Crystal & Space group & Method & Result \\
\hline
Zr3Pd4Bi2Sb2 & I-42m & r2SCAN shifted to the HSE06 gap & ordinary-ray index of refraction at a wavelength of 589 nm 5.37; refractive index nc at 589 nm 5.73 \\
PtCuSb & Cmce & DFT-r2SCAN & antimony 5p occupation number per atom 3.3; EF-referenced center of mass of the occupied Sb 5p partial DOS -4.11 eV \\
LaGdO2I2 & P4mm & r2SCAN+rVV10 & mean Bader effective charge QB of La 2.04 e; mean Bader effective charge QB of Gd 2.08 e; mean Bader effective charge QB of O -1.36 e; mean Bader effective charge QB of I -0.70 e \\
lanthanum palladium silicide (LaPd6Si4) & P-6m2 & DFT-r2SCAN & imaginary part of the dielectric constant due to interband transitions at 0.5 eV 88; imaginary part of the dielectric constant due to interband transitions at 0.75 eV 46; imaginary part of the dielectric constant due to interband transitions at 1 eV 35; imaginary part of the dielectric constant due to interband transitions at 1.25 eV 28; imaginary part of the dielectric constant due to interband transitions at 1.5 eV 18; imaginary part of the dielectric constant due to interband transitions at 2 eV 13 \\
LiAgS & Cmme & r2SCAN shifted to the HSE06 gap & a-axis refractive index at 589 nm 2.48; refractive index nb at 589 nm 2.34; refractive index nc at 589 nm 2.44 \\
Ba3Ag3Au2 & Cmcm & DFT-r2SCAN & barium 5p occupation number per atom 6.0; EF-referenced center of mass of the occupied Ba 5p partial DOS -14.24 eV; silver 4d occupation number per atom 9.9; EF-referenced center of mass of the occupied Ag 4d partial DOS -4.93 eV; gold 5d occupation number per atom 9.8; EF-referenced center of mass of the occupied Au 5d partial DOS -4.51 eV \\
lanthanum tin germanide (La5SnGe2) & I4/mcm & DFT-r2SCAN & net magnetization 0.13 T; spin polarisation P(EF) 61 % \\
Pd-Bi compound Pd7Bi & Fm-3m & DFT-r2SCAN & bulk modulus K 164 GPa \\
C10H14N2O5 & P1 & r2SCAN+SOC & r2SCAN+SOC band gap 3.56 eV \\
Ti-Nb-Mn-Rh compound TiNbMnRh & P4mm & DFT-r2SCAN & 450 nm reflectance 54 %; 550 nm reflectance 57 %; 633 nm reflectance 61 %; 650 nm reflectance 61 % \\
Y2Zn7Al & P-4m2 & DFT-r2SCAN & imaginary part of the dielectric constant due to interband transitions at 0.5 eV 54; imaginary part of the dielectric constant due to interband transitions at 0.75 eV 41; imaginary part of the dielectric constant due to interband transitions at 1 eV 27; imaginary part of the dielectric constant due to interband transitions at 1.25 eV 23; imaginary part of the dielectric constant due to interband transitions at 1.5 eV 12; imaginary part of the dielectric constant due to interband transitions at 2 eV 11 \\
ordered TiTa0.5Nb0.5C2 & P2/m & DFT-r2SCAN & electronic density of states at the Fermi level N(EF) 0.30 per eV per atom \\
strontium palladium phosphide (Sr2Pd6P3) & P-62m & DFT-r2SCAN & atomic volume 18.2 Å3/atom \\
Hf3CuBi & C2/m & DFT-r2SCAN & magnitude of the Bi quadrupole coupling constant 178 MHz; max. NQR freq. (Bi) 28.9 MHz \\
sodium silver ruthenium fluoride (NaAgRuF6) & P-31c & DFT-HSE06 & calculated minimum direct band gap 2.16 eV \\
yttrium iron antimonide (YFe4Sb12) & Im-3 & DFT-r2SCAN & max. NQR freq. (Sb) 67.3 MHz \\